First-principles data

| Formula | Case | Theory | Remark | Result |
|---|---|---|---|---|
| hydroxylated (101) face of α-cristobalite SiO2 with 4.9 OH nm⁻² present as single silanols | band of the O-H stretch of weakly hydrogen-bonded OH bonded to Si (one mode per cell) at the reacting site after the step O-H* + SiH3(NiPr2) → O-SiH3* + HNiPr2, 1.6 nm² cell | rev-vdW-DF2 | the product may have lower forms | mean length of the stretching bonds 0.976 Å |
| clean Si(001)-2×1 | band of the symmetric C-H stretch of CH3 bonded to Si (one mode per cell) at the reacting site after the step SiH3CH3(g) → SiH2CH3* + H* (at the two atoms of one dimer (bare Si and bare Si)), 2.4 nm² cell | r2SCAN+rVV10 | the product may have lower forms | mean length of the stretching bonds 1.093 Å; Cartesian force constant between the bond's two atoms (along the bond) 30.4 eV/Å² |
| clean β-Si3N4(0001) slab | band of the Si-N stretch of N bonded to Hf and two Si (mixed with the Hf-N stretch of N bonded to Hf and two Si; skeletal bend at Si bonded to four N; one mode per cell) at the reacting site after the step Hf(NEtMe)4 → Hf(NEtMe)3* + NEtMe*, 1.5 nm² cell | r2SCAN+rVV10 | the product may have lower forms | mean length of the stretching bonds 1.761 Å; Cartesian force constant between the bond's two atoms (along the bond) 12.4 eV/Å² |